First-principles data

According to PBEsol+DMFT, RuAgF6 (P-31c) has a max. long-lived d moment (PM state) of 2.706 μB and a largest equal-time local magnetic moment of any d shell of 2.904 μB.
At the HSE06 hybrid DFT level, a Nb-for-Hf substitution (6-fold site) in Hf3Si2 (P4/mbm) (8.33% Nb doping) shows a N(E) within ~0.4 eV of E_F of 0.470 states/eV per atom.